{"formula": "Al-for-Si substitution at the (211) twin boundary in C11b WSi2", "case": "substituting for Si 1.2 Å from the boundary plane, one solute atom per 0.85 nm²", "xc": "r2SCAN meta-GGA", "remark": "not checked against measurements", "solute binding energy relative to a substitutional site in bulk WSi2, negative if bound [eV]": 0.05}